Calculated properties

Ga6N in Immm was studied in HSE06, where its ρ_calc equals 5.36 g/cm³ and its formation energy ΔEcp relative to the most competing phases equals 240 meV atom⁻¹.
Within r2SCAN, SrZn2N2 in P-3m1 is found to have a r2SCAN phonon thermal conductivity in the a direction at 300 K from Boltzmann transport theory of 8.43 W/mK, a r2SCAN lattice thermal conductivity κL in the b direction at 300 K from the phonon Boltzmann equation of 8.43 W/mK, a lattice thermal conductivity along the c axis at 300 K (BTE, r2SCAN) of 8.93 W/mK, a phonon MFP at 50% of cumulative κL at 300 K from the Boltzmann transport equation with r2SCAN of 31.0 nm, a directionally averaged lattice thermal conductivity κl at 300 K for a monoisotopic composition (Peierls–Boltzmann equation, r2SCAN) of 8.80 W/mK and a r2SCAN BTE 4ph share of heat-carrying phonon scattering at T = 300 K of 7.3 %.
Within r²SCAN+rVV10, CuInHfSe3 in Cmcm is found to have a ρ_calc of 7.26 g/cm³, a formation energy ΔEcp relative to the most competing phases of 63 meV atom⁻¹ and a cohesive energy of the solid of 4.52 eV/atom.
Within r²SCAN+rVV10, DyInI3Br in P21/c is found to have a G of 6 GPa and a Young modulus of 15.7 GPa.
ErNi6Si4 in P-6m2 was studied in r2SCAN, where its atomic volume equals 12 Å3/atom.
Ruddlesden-Popper Ca2MnO4 in I4_1/acd was studied in r²SCAN+U, where its atomic volume equals 12 Å3/atom.
Ti2NbPt3Al2Ge in Imm2 was studied in r2SCAN, where its atomic volume equals 18 Å3/atom.
Within r2SCAN, LaNi12 in I4/mmm is found to have a bulk modulus K of 156 GPa.